Computed values

At the RPBE//rev-vdW-DF2 level, the reaction Mo((CH3)3CN)2(N(CH3)2)2* → Mo(CH3C(CH2)(CH3)N)((CH3)3CN)(N(CH3)2)2* + H* on Mo(321) precovered with 7.8 H per nm² (1.67 nm² cell) shows an energy of the transition state relative to the gas-phase reactant of 0.84 eV and an energy of the transition state less that on the clean surface, both relative to the gas of 1.00 eV. At the rev-vdW-DF2 level, the reaction CH3CH(CH3)OH* → CH3C(CH3)OH* + H* on Ru(0001) precovered with 2.0 CH2CHCHCH2 per nm² (1.02 nm² cell) (remark: this method missed its lab check on clean surfaces' barriers; any barrier to entering the layer is left out) shows an energy of the transition state relative to the gas-phase reactant of 0.23 eV. At the r²SCAN+rVV10//rev-vdW-DF2 level, the reaction HCOOH* → HCO* + OH* on Ir(111) precovered with 1.9 hfac per nm² (1.61 nm² cell, hfac: hexafluoroacetylacetonate) (remark: the same calculation in rev-vdW-DF2 missed its lab check on clean surfaces' barriers; any barrier to entering the layer is left out) shows an energy of the transition state relative to the gas-phase reactant of -0.67 eV. At the r²SCAN+rVV10//rev-vdW-DF2 level, the dissociation of adsorbed (CH₃)₂NNH₂ to adsorbed CH₃N(CH₂)NH₂ and H on Rh(111) with 1.9 preadsorbed acetylacetonate ligands per nm² (1.57 nm² cell, acac: acetylacetonate) (remark: the same calculation in rev-vdW-DF2 missed its lab check on clean surfaces' barriers; the barrier may be too high, as the path starts above the reactants' lowest state; any barrier to entering the layer is left out; the slab's lower magnetic state isn't used) shows an energy of the transition state relative to the gas-phase reactant of -1.19 eV.